1. VWMoMn [P4₂/mmc], -0.5% uniaxial strain along [001]: PBEsol DOS near EF (about ±0.2 eV) 0.478 states/eV per atom, energy difference ΔE with respect to the unstrained lattice 0.484 meV/atom, uniaxial stress σ (positive in tension) -2.177 GPa
2. Cu₃Co [Immm]: EAM (force field) volume per atom 12.1 Å³/atom
3. Ti₆CuP₂ [P6̄2m]: r2SCAN formation enthalpy -0.78 eV atom⁻¹
4. RuGe₄ [P3₁21]: HSE06 formation enthalpy -0.10 eV atom⁻¹
5. Zr₂TiV₆Mn₃ [Immm]: HSE06 computed electronic band gap 0.00 eV
6. TiMnV₄Mo₂ [Pmmn], -0.8% biaxial strain in the (001) plane: PBEsol DOS near EF (about ±0.4 eV) 1.071 states/eV per atom, energy difference ΔE with respect to the unstrained lattice 1.595 meV/atom, average in-plane normal stress (+ tensile, − compressive) -2.140 GPa
7. ordered Cd₀.₃₇₅Hg₀.₁₂₅Zn₀.₅S [R3m]: TM (remark: doubtful: it includes the strain energy of another functional's geometry) formation enthalpy -0.59 eV atom⁻¹
8. BaCF [C2/m], +4.5% shear strain between [100] and [010]: PBEsol computed lowest direct band-gap energy E_dir 3.271 eV